Hf2CrIn in P4/mmm, neutral O interstitial, 32-atom cell | r2SCAN | max. displacement of host atoms 0.484 angstrom
rhombohedral Fr2HCl in R-3m, no. 166, neutral vacant Fr site (Va_{Fr}), 28-site supercell | r2SCAN | mean outward NN displacement Δr around the defect 0.298 angstrom | max. displacement of host atoms 0.350 angstrom
Ti3VTe8 in R-3m, sheet, 1 layer | r2SCAN (remark: doubtful: it includes the strain energy of another functional's geometry) | E_f -0.7 eV per atom
Ta2S3 in P21/m | PET-OMAD-S (machine-learned potential) (remark: without LO-TO splitting) | maximum zone-center phonon frequency (no LO-TO splitting) 410 cm^-1
tetragonal LaZnAl2Si in I4mm, no. 107, neutral Si on the Zn site (Si_{Zn}), pure-element reservoirs, 25-atom supercell | MACE-MPA-0 (machine-learned potential) | ΔEf 0.4 eV
TiPdGe in P-62m | optB88-vdW | DOS within ~0.4 eV of EF 0.662 states/eV per atom
trigonal NbS (niobium monosulfide) in P3m1, no. 156, Ni-for-Nb substitution (Ni_{Nb}), substitution level 1/18 | r2SCAN | lattice constant a 3.304 angstrom | lattice parameter c 3.303 angstrom | average distance from the dopant site to its 6 nearest neighbors 2.428 angstrom | atomic volume change ΔΩ/Ω0 0.006 %
hexagonal CrNiP in P-62m, no. 189, neutral vacant P site (Va_{P}) (9-fold site), 27-site supercell | PBEsol (remark: doubtful) | DOS within ~0.4 eV of EF 0.868 states/eV per atom | spin polarisation of the electronic states near the Fermi level 12.80 % | total magnetic moment per cell 10.12 Bohr magnetons | largest local magnetic moment (spin contribution) 2.433 Bohr magnetons
tetragonal Ti5Te4 in I4/m, no. 87 | HSE06 | DOS within ~0.4 eV of EF 0.590 states/eV per atom
monoclinic Ag6AsPSe8 in Pm, no. 6 | PET-MAD-S 1.6 (machine-learned potential) | polycrystalline transverse sound velocity 1.455 km/s | Debye temperature derived from elastic moduli 167.4 K
cristobalite silica in P41212, no. 92, Pt-for-Si substitution (Pt_{Si}), substitution level 1/8 | HSE06 | calculated maximum bandgap in the neighbourhood of the Fermi energy 3.131 eV | calculated energy separation between the highest filled and lowest empty states 1.677 eV | total magnetic moment per cell 2 Bohr magnetons | largest local magnetic moment (spin contribution) 0.845 Bohr magnetons; vs observed: undoped SiO2 (quartz, P3121): band gap 9.0 eV (approximate)
(001) monoclinic TiPt2Zn2 surface in C2/m, no. 12, 13.3 Å thick | vdW-DF-C09 (remark: doubtful: it includes the strain energy of another functional's geometry) | surface formation energy 2.0 J/m2
YAu3 in Pmmn | HSE06 | bulk modulus K 108 GPa
hexagonal MgZr6Sn in P-6m2, no. 187, neutral vacant Zr site (Va_{Zr}) (site 1 of 2), pure-element reservoirs, 24-atom supercell | r2SCAN | ΔEf 2.2 eV
triclinic Ti2Ru5Al3 in P-1, no. 2, Fe-for-Al substitution (Fe_{Al}) (site 1 of 2), substitution level 1/9 | r2SCAN | DOS within ~0.4 eV of EF 0.555 states/eV per atom | spin polarisation of the electronic states near the Fermi level 1.28 % | total magnetic moment per cell 3.307 Bohr magnetons | largest local magnetic moment (spin contribution) 3.054 Bohr magnetons
Mg7ZnO8 in R-3m, In substituting for Mg (site 2 of 4), 14.3% In | MS1 (remark: doubtful) | total magnetic moment per cell 0.220 Bohr magnetons | largest local magnetic moment (spin contribution) 0.067 Bohr magnetons